{"formula": "Ni(iPr-amd) adsorbed on Ni/Si-terminated NiSi(010) (axes b < a < c)", "case": "iPr-amd: N,N'-diisopropylacetamidinate", "xc": "rev-vdW-DF2", "d(Ni_ads–Si_surf), shortest [Å]": 2.23, "shortest bond from adsorbate Ni to surface Ni [Å]": 2.44, "d(N_ads–Ni_surf), shortest [Å]": 2.07, "d(N_ads–Si_surf), shortest [Å]": 1.84, "longest intra-adsorbate C-C bond length [Å]": 1.53, "r(Ni–N) within the adsorbate [Å]": 2.07}